{"formula": "4H-germanium", "case": "In_{Ge} (site 2 of 2), 12.5% In substitution", "xc": "PBE0", "remark": "doubtful", "net spin magnetisation per cell [Bohr magnetons]": 0.000, "highest spin moment of any atom [Bohr magnetons]": 0.000}